First-principles data

GaZn$_2$La$_3$ [#65] was studied in DFT (r2SCAN), where its reflectance at a wavelength of 450 nm equals 61 %, its reflectance at a wavelength of 550 nm equals 63 %, its reflectance at a wavelength of 633 nm equals 60 % and its reflectance at a wavelength of 650 nm equals 60 %.

Within DFT (r2SCAN), Zn$_{17}$MgCa [#160] is found to have a reflectance at a wavelength of 450 nm of 77 %, a reflectance at a wavelength of 550 nm of 75 %, a reflectance at a wavelength of 633 nm of 73 % and a reflectance at a wavelength of 650 nm of 72 %.